Calculated properties

Pt2Mo-type VNi2 (Immm) was studied in DFT (PBE), where its density equals 8.13 g/cm³, its energy above competing phases equals -12 meV/atom, its cohesive energy equals 5.21 eV/atom and its states at Fermi level equals 0.91 per eV per atom.